DFT results

r2SCAN+rVV10//rev-vdW-DF2 run on CH₃CH(CH₃)OH* dissociation to CH₃CH(CH₃)O* and H* on the Ir(111) surface at a Cp precoverage of 1.9 nm⁻², surface cell area 1.61 nm² (remark: the same calculation in rev-vdW-DF2 missed its lab check on clean surfaces' barriers; the layer has a lower arrangement that the search missed) finished: forward barrier Ea,fwd, referenced to the adsorbed reactant = 0.64 eV
DD-RSH-CAM run on MgZnO2 (Pmc21), Mn on Zn's site, an ordered alloy finished: nearest-neighbour Mn–O distance, charge state +2 = 1.76 Å, Mn displacement from the ideal lattice site, charge state +2 = 0.05 Å, nearest-neighbour Mn–O distance, charge state +1 = 1.80 Å, Mn displacement from the ideal lattice site, charge state +1 = 0.02 Å, nearest-neighbour Mn–O distance, charge state 0 = 2.04 Å, Mn displacement from the ideal lattice site, charge state 0 = 0.01 Å
r2SCAN-D4/SMD//B3LYP-D4 run on Ti-O bond breaking by OH⁻(aq) in TiO₂ modeled as a TiF₃-OTi(OH)₃ cluster, hydrolytic pathway, 1 M etchant, 3 added explicit waters (remark: this method missed its lab check; no saddle was found, so a constrained structure stands in for it; includes the metal's uptake of water; the metal may hold too few waters; forms with a further bridge, which can be much lower, were left out) finished: relative Gibbs free energy of the Ti–O cleavage TS at 25 °C (separated reactants = 0) = -58.9 kJ mol⁻¹
HSE06 hybrid DFT run on hafnium oxide (No. 29), C_O–Zr_Hf complex, charge +1, spin 1/2, on the O site with 4 Hf at a mean 2.18 Å, about C1 symmetry, nucleus: Hf with 6 O at 2.05 to 2.24 Å and 1 C at 2.36 Å, 2.36 Å from the atom with the most spin (remark: the electron may be partly the host's own) finished: net spin within the atom's Voronoi cell = 0.054 electrons, s-orbital spin population in the atom's PAW sphere = 0.002 electrons, p-orbital spin population in the atom's PAW sphere = 0.004 electrons, d-projected spin magnetization within the atom's PAW sphere = 0.039 electrons
r2SCAN ΔSCF run on amorphous mixed oxide of indium, gallium and zinc in the atomic proportions 2:1:3, O atom (neighbours In at 2.15 Å (which has 6 O), In at 2.15 Å (6 O), In at 2.18 Å (5 O), In at 2.19 Å (5 O); 2.98 Å from the defect) at an O vacancy holding one H (charge +1; as H on metal; the missing O was bonded to 2 In and 2 Zn; nearest metals Zn at 2.0 Å, In at 2.3 Å, In at 2.3 Å, Zn at 3.0 Å and Zn at 3.1 Å) (remark: not checked against measurements; a learned potential made the glass; without the cell's charged background, about 0.2 eV higher per unit of positive charge) finished: O 1s core-level shift (CLS) from the mean O binding energy in the pristine film = 0.38 eV
RPBE ΔSCF on r2SCAN+rVV10 geometries run on pristine copper (111) substrate, O atom (in CO; bonded to C) of the adsorbed product of the step Ni(CO)4 → Ni(CO)3* + CO*, adsorption density 1.14 nm⁻² (remark: not checked against measurements; the product may have lower forms) finished: ΔBE(O 1s) vs. O bonded to C in Ni(CO)₄(g) (adsorbate-free surface work function Φ added) = -4.17 eV
r2SCAN meta-GGA run on YAl₃N₄ (No. 8), Er_Y, ordered phase of the alloy finished: unpaired electron count excluding 4f shells at charge +1 = 1, unpaired electron count excluding 4f shells at charge 0 = 0.0
r2SCAN+rVV10 run on 1H-MoS₂ monolayer (free-standing) with two nearest-possible S vacancies on opposite faces, plus one C atom, activated complex for permeation finished: wavenumber of the guest's highest vibration in the harmonic approximation (sheet immobilised) = 794 1/cm, ω_harm of the guest (2nd highest mode, fixed sheet) = 793 1/cm, 3rd largest harmonic wavenumber of the guest, substrate held fixed, imaginary frequencies negative = -331 1/cm
r2SCAN with semicore states run on amorphous InGaO_x (In/Ga = 1/1), Ga atom (bonded to 5 O at 1.85 to 2.09 Å), quenched sample no. 6, free of defects (remark: such values missed their lab check; a learned potential made the glass) finished: ⁷¹Ga quadrupole coupling constant (C_Q) = -18.2 MHz
r2SCAN ΔSCF on r2SCAN+rVV10 geometries run on Si0.5Ge0.5(100), with OH on each dimer's Si and H on its Ge, on alternate sides of the row, Al atom (in C2H6Al; bonded to 2 C, and to O of the surface) of the adsorbed product of the step O-H* + AlMe3 → O-AlMe2* + CH4, coverage 0.82 per nm² (remark: not checked against measurements; one random arrangement of the alloy; the product may have lower forms) finished: Al 2p3/2 core-level shift vs. Al bonded to 3 C in gas-phase Al(CH3)3 = -0.73 eV, Al 2p3/2 ΔEi, initial-state part, relative to Al bonded to 3 C in gaseous TMA (AlMe3) = 0.80 eV, screening part of the Al 2p3/2 shift with respect to Al bonded to 3 C in gaseous trimethylaluminium = -1.53 eV
PBEsol ΔSCF on r2SCAN+rVV10 geometries run on (0001)-oriented α-Al₂O₃ with its surface hydroxylated to 15.3 bridging OH per nm², C atom (in a molecule with no bond to the surface; bonded to 3 C and Pt) of intact adsorbed Pt(MeCp)Me3, adsorption density 0.73 nm⁻² (remark: its lab check passed, but had no case like this) finished: BE(C 1s) relative to E_vac of the surface prior to adsorption (single-line experimental calibration) = 289.81 eV
r2SCAN with semicore states run on amorphous In-Ga-Zn oxide (In:Ga:Zn = 5:1:3), O atom (bonded to 3 In and 1 Ga at 1.88 to 2.42 Å), defect-free, quenched sample 5 (remark: such values missed their lab check; a learned potential made the glass) finished: ¹⁷O quadrupole coupling constant (C_Q) = 2.85 MHz
r2SCAN ΔSCF on r2SCAN+rVV10 geometries run on (0001) surface of α-quartz (SiO₂) with 9.7 geminal silanol groups per nm², C atom (in C4H12N, which has no bond to the surface; bonded to 3 H and C; one of 2 alike) of reacted HNEt2 (turned into C4H12N (with H from the slab, with no bond to the surface)), adsorption density 0.70 nm⁻² (remark: not checked against measurements; other products may be lower) finished: core-level C 1s binding-energy shift (relative to C bonded to 3 H and C in gaseous HNEt2) = 0.47 eV, initial-state part of the C 1s shift (relative to C bonded to 3 H and C in gaseous HNEt2) = 1.28 eV, final-state (screening) part of the C 1s shift (relative to C bonded to 3 H and C in gaseous HNEt2) = -0.81 eV
r2SCAN+rVV10 run on a Si dangling bond (backed by three N) near the interface of Si3N4 on the polar faces of Al0.25Ga0.75N, 1.0 Å into the amorphous Si3N4 from interface 2, the N face, (000-1), of Al0.25Ga0.75N against Si3N4, total charge 0, reaction: Si• + HCl → Si-Cl + H (remark: one path at one site in one model; not checked against measurements) finished: reaction energy at infinite separation of reactants and products = 0.49 eV
r2SCAN+rVV10//rev-vdW-DF2 run on Co(CH₃N(CH₂)CH₂CH₂N(CH₃)CH₃)Cl₂ adspecies on the (110) surface of Co/Si-terminated CoSi₂ (remark: the same calculation in rev-vdW-DF2 missed its lab check; some starts fell apart, so it may be short-lived) finished: E_f [Co(s)/CH₄(g)/NH₃(g)/HCl(g)/H₂(g) references] = 2.88 eV
HISS run on zinc-blende GaAs (F-43m), S on As's site next to a vacancy of Ga, net spin 1 μB at charge -1 and 0 μB at charge -2 (remark: such values missed their lab check) finished: PL FWHM (0 K, electron capture, initial charge -1) = 0.18 eV
r2SCAN+rVV10 run on Si₂₈B₆P₄O₇₅ glass (a borophosphosilicate with Si, B and P in the atomic proportions 14:3:2), reaction Si-O + HCl → Si-Cl + H-O of one molecule with one Si-O bond, transition state of the reaction at one 1.62 Å bond chosen for a low-energy saddle point, where the Si under attack has 4 O neighbours and the leaving O has 2 Si, its other bond lying at 137° to this one (remark: the glass is a bond-switching model; a higher saddle may lie on the way) finished: separation between the Si under attack and the departing O = 1.81 Å, Si(attacked)–Cl(molecule) distance = 2.44 Å, distance between the attacking molecule's chlorine and the transferring hydrogen = 1.89 Å, d(O_leaving–H_transferred) = 1.01 Å
HSE06 hybrid DFT run on hexagonal germanium dioxide, N_O–Y_Ge complex, lowest-energy configuration for each charge state (remark: the pair may not be bound; not checked against measurements) finished: change in charged-state formation energy at EF = VBM, q = -2, hydrostatic ΔV/V = -1.5% = 47 meV, change in charged-state formation energy at EF = VBM, q = -2, hydrostatic ΔV/V = +1.5% = -50 meV, formation energy at -2% (001) biaxial strain relative to the unstrained crystal, charge state -2, Fermi level at the valence band maximum = -49 meV, formation energy at +2% (001) biaxial strain relative to the unstrained crystal, charge state -2, Fermi level at the valence band maximum = -48 meV, formation energy at -1% strain under [100] uniaxial stress relative to the unstrained crystal, charge state -2, energetically most favourable orientation, Fermi level at the valence band maximum = -37 meV, formation energy at +1% strain under [100] uniaxial stress relative to the unstrained crystal, charge state -2, energetically most favourable orientation, Fermi level at the valence band maximum = -27 meV
LC-ωPBE-D3(BJ)/SMD//B3LYP-D4 run on NH₃-mediated hydrolytic cleavage of the silicon–hydrogen bond of Si(SiH₃)(OH)₂-H (a molecular model of silicon) in water, associative pathway, 3 additional explicit waters, etchant concentration 1 mol/L (remark: this method missed its lab check) finished: maximum Gibbs energy rise from the reactants or any minimum to a later transition state at 25 °C = 69.5 kJ mol⁻¹, log10 of the per-bond transition state theory rate in s⁻¹ at 25 °C in 1 M etchant = 0.6
DD-r2SCAN run on hafnium silicate (No. 141), Al_Si–B_Si complex, lowest-energy configuration for each charge state (remark: not checked against measurements) finished: relaxation volume ΔV_rel of the -1 charge state, Fermi energy at the valence band edge = -0.4 Å^3, relaxation volume of the defect with charge -1, electron chemical potential at the CBM = -4.3 Å^3
TASK run on interstitially incorporated O close to where the SiO₂ film meets the Si(001) substrate in model 2, 0.0 Å into the Si from interface 1, bonded to 2 Si at charge 0 (remark: one site in one model; shallow levels aren't counted; the defect moves or rebonds away from this site) finished: charge state stable for all Fermi levels in the Si band gap = 0.00 e
r2SCAN ΔSCF run on wurtzite gallium nitride, Li_Ga–P_N complex, charge -2, atom: Ga with 3 N at 1.96 Å and 1 P at 2.19 Å, 2.2 Å from the defect (remark: such values missed their lab check, which had only other elements) finished: Ga 2p core-level shift (CLS) referenced to the ideal bulk crystal = -1.02 eV, initial-state contribution to the Ga 2p core-level shift relative to the perfect crystal = -0.78 eV, ΔEB(Ga 2p) due to final-state effects (vs. the pristine host) = -0.24 eV
LAK on r2SCAN geometries run on amorphous GaZnO_x (Ga/Zn = 1/1), O atom (bonded to 1 Ga and 2 Zn; 3.07 Å from the defect) at an O vacancy (charge 0; the missing O was bonded to 1 Ga and 2 Zn; nearest metals Ga at 1.5 Å, Zn at 1.6 Å, Zn at 1.8 Å, Zn at 2.9 Å and Zn at 3.8 Å) (remark: such values missed their lab check; a learned potential made the glass) finished: ¹⁷O quadrupole coupling constant (C_Q) = 4.50 MHz
PBEsol on r2SCAN geometries run on titanium monosilicide (No. 62), substitutional vanadium on the Si site finished: atomic magnetic moment of vanadium = 0 μB
r2SCAN+rVV10 run on monoclinic HfO₂ (P21/c) alloyed with Y and V at 6.25% and 6.25% of the metal sites, respectively, zero external stress, random alloy modelled by one Hf₂₈Y₂V₂O₆₄ SQS finished: mean BEC of Y = 3.99 e, mean BEC of Hf = 5.19 e, mean BEC of V = 5.55 e, mean BEC of O = -2.57 e
DD-PBE0 on HSE06 geometries run on bixbyite yttrium oxide, Hf_Y, charge 0, spin 1/2, on the Y site with 6 O at a mean 2.28 Å, about C1 symmetry, nucleus: O with 4 Y at 2.21 to 2.29 Å, 4.47 Å from the atom with the most spin (remark: the sign means little, as η is near 1) finished: ¹⁷O NQCC = -0.91 MHz
r2SCAN+rVV10//rev-vdW-DF2 run on reaction Zr(N(CH3)2)3(Cp)* → Zr(N(CH3)2)2(Cp)* + N(CH3)2* on Al-terminated D023-ZrAl3(110) (remark: this method puts whole depositions too far uphill) finished: reaction energy E_rxn, non-interacting separate adsorbates = -2.20 eV
ωB97M-V//ωB97X-D3(BJ) run on bimolecular gas-phase exchange RuHCl₃ + AlH₃ → RuH₂Cl₂ + AlH₂Cl (remark: not checked against measurements; a ground state's spin is unsure) finished: enthalpy of reaction at 298 K = -163.3 kJ mol⁻¹, molar Gibbs energy change on reaction at 100 °C and a pressure of 1 bar = -173.6 kJ mol⁻¹, molar Gibbs energy change on reaction at 200 °C and a pressure of 1 bar = -176.6 kJ mol⁻¹, molar Gibbs energy change on reaction at 300 °C and a pressure of 1 bar = -179.7 kJ mol⁻¹, molar Gibbs energy change on reaction at 400 °C and a pressure of 1 bar = -182.9 kJ mol⁻¹
LAK on r2SCAN geometries run on α-Ga2O3 (R-3c) with Cl on 2.08% of the O sites (1.3×10²¹ cm⁻³), periodic array of neutral dopants, at the undoped r2SCAN lattice, no spin-orbit coupling (remark: not checked against measurements) finished: rms electron–impurity matrix element times supercell volume at momentum transfer 0.70 Å⁻¹, 1.31 eV from the band edge = 2 eV Å³
DD-RSH-CAM run on B-niobium pentoxide, Pt_Nb (remark: spin-orbit coupling matters here, and is left out; less sure for a partly filled d or f shell; a lower state may be missing; a charge may not be stable) finished: (-2/-1) thermodynamic transition level above the valence band edge = 3.81 eV, (-2/-1) thermodynamic transition level below the conduction band edge = 1.01 eV, (-3/-2) thermodynamic transition level above the valence band edge = 4.00 eV, (-3/-2) thermodynamic transition level below the conduction band edge = 0.82 eV
r2SCAN+rVV10 run on Be/Sn co-substituted AlN in the layered hexagonal phase, kept flat, with cation-site fractions of 8.33% and 8.33%, respectively, zero external stress, random alloy modelled by one Al₄₀Be₄Sn₄N₄₈ SQS finished: CN_eff(Al) = 4.4, mean bond length at Al sites = 1.934 Å, CN_eff(Be) = 3.5, mean bond length at Be sites = 1.845 Å, CN_eff(Sn) = 4.6, mean bond length at Sn sites = 2.049 Å
rev-vdW-DF2 run on SiH₄* → SiH₃* + H* over Si-terminated tetragonal WSi₂(112) in the presence of 4.0 N(CH₃)₂ per nm², surface cell area 1.24 nm² (remark: this method missed its lab check on clean surfaces' barriers) finished: forward barrier Ea,fwd, referenced to the adsorbed reactant = 0.74 eV, ETS − E(separately adsorbed products) = 1.39 eV, transition-state energy relative to the gas-phase reactant = 0.51 eV